DFT results

Pt segregant at the Ti-terminated Ru(0001)/TiN(111) coincidence interface, solute coverage 1 atom per 1.01 nm², 16:13 coincidence cell, 13.9° rotation, TiN strained 0.3% and 0.3%; DFT-r2SCAN (remark: not checked against measurements; an idealized interface, with no sites tried inside the TiN; the conductor would break within itself first); free-surface segregation energy from a substitutional site in bulk Ru (negative if bound) (solute on the Ru fracture surface) -0.68 eV
Ag segregated to the (21-31) twin boundary of hcp Ru, solute concentration at the boundary of 1 atom/0.93 nm²; DFT-r2SCAN (remark: not checked against measurements; the host has moments that may be an artifact); free-surface segregation energy from a substitutional site in bulk Ru (negative if bound) (solute at its most stable site on either fracture surface) -2.58 eV
Mn at the coincidence interface between Ru(0001) and bcc Ta(110), one solute atom per 0.76 nm², with Ta strained 0.2% and -1.8% to fit a 6:5 surface-cell match at 19.5° rotation; DFT-r2SCAN (remark: not checked against measurements; an idealized interface, with no sites tried inside the Ta; the conductor would break within itself first); free-surface segregation energy from a substitutional site in bulk Ru (negative if bound) (solute on the Ru fracture surface) -0.66 eV
Sn at the coincidence interface of Ru(0001) with Ta-terminated WC-type TaN(0001), one solute atom per 1.01 nm², matched at 16:13 surface cells, rotated by 13.9°, TaN strained by 2.2% and 2.2%; DFT-r2SCAN (remark: not checked against measurements; an idealized interface, with no sites tried inside the TaN; the host has moments that may be an artifact; the conductor would break within itself first); free-surface segregation energy from a substitutional site in bulk Ru (negative if bound) (solute on the Ru fracture surface) -2.54 eV